DFT results

Within r2SCAN+U, monoclinic Na4CoTeO6 (P2/c) is found to have an unsigned on-site spin magnetic moment (Co, w/ SOC) of 2.61 Bohr magnetons and a total spin magnetic moment with spin-orbit coupling of 3.00 μB per formula unit. Within r2SCAN, orthorhombic KLiPu2O4 (Cmcm) is found to have an unsigned on-site spin magnetic moment (Pu, w/ SOC) of 4.13 Bohr magnetons. tetragonal Ag2PuCl6 (P4_2/mnm) was studied in r2SCAN+U, where its unsigned on-site spin magnetic moment (Pu, w/ SOC) equals 3.77 Bohr magnetons and its total spin magnetic moment with spin-orbit coupling equals 3.85 μB per formula unit. Within r2SCAN, orthorhombic Sr2NiHfS5 (Cmc2_1) is found to have an unsigned on-site spin magnetic moment (Ni, w/ SOC) of 1.28 Bohr magnetons.